Calculated properties

formula; space group; functional; remark; top optical phonon [cm-1]
monoclinic PdPtSe4; No. 14; rVV10; without LO-TO splitting; 239
ScAgCuAl; F-43m; LDA; without LO-TO splitting; 268